[B3LYP] monoclinic CrS: spin moment per Cr atom = 3.42 Bohr magnetons; vs expt.: ordered moment = 3.4 μB (monoclinic, for Cr, neutron diffraction)
[BEEF-vdW] MgCr2O4 (Fd-3m, no. 227): spin moment per Cr atom = 2.42 Bohr magnetons; vs expt.: ordered moment = 2.63 μB (for Cr, 4.2 K)
[MS2] spinel ZnCr2S4: spin moment per Cr atom = 2.63 Bohr magnetons
[revPBE] Ca3Cr2Si3O12 garnet: spin moment per Cr atom = 2.43 Bohr magnetons